Calculations on monoclinic CaF5Ti (C2/c) with r²SCAN+U yield a lowest optical phonon frequency ω_opt(Γ) of 45 cm-1. Calculations on hexagonal B6Rh9Y2 (P6/mmm) with r²SCAN yield a bulk modulus B of 220 GPa. Calculations on the (10-10) facet of hexagonal FeSb2Y6 (P-62m) with r²SCAN+rVV10 yield a surface energy of 1.05 J/m2. With a model fitted to full electron-phonon transport (PBEsol, on bands fitted to HSE06's), we obtain for tetragonal zinc carbodiimide (I-42d) (remark: not converged) a peak directionally averaged thermoelectric power factor for electrons, predicted by a model fit to full matrix elements of 2.6 μW/(cm K²). With r²SCAN, we obtain for the (100) facet of tetragonal ordered Cd0.2Zn0.8O (I-4m2) a surface energy of 1.07 J/m2. Calculations on rhombohedral MgMnO6Ti2 (R3) with r²SCAN yield a net magnetization of 0.00 μ_B/atom. With r²SCAN, we obtain for tetragonal BNbO4 (I4_1/amd) a CBM effective mass of 4.74 m0. With HSEsol, we obtain for tetragonal Al2SnTe (I-42d) a calculated smallest direct gap of 1.65 eV, a calculated E_g (with SOC) of 1.38 eV, a density of 4.21 g/cc and a decomposition energy (negative if stable) of 72 meV/atom. Calculations on Tm6CoTe2 (P-62m) with r²SCAN, with independent particles yield a thin-film extinction coefficient (k) at λ = 365 nm of 2.11 and a real part of the film's complex refractive index at 365 nm of 2.37. Calculations on hexagonal B4MgTa (P6/mmm) with r²SCAN yield a rigidity modulus of 188 GPa and a modulus of elasticity of 434 GPa. With r²SCAN, we obtain for hexagonal AlPtSc (P-62m) a bulk modulus B of 135 GPa. Calculations on La3GaO6 (Cmc21) with r²SCAN+rVV10, at 0 K, by one route yield a spontaneous polarization P_s of 30.5 μC cm⁻².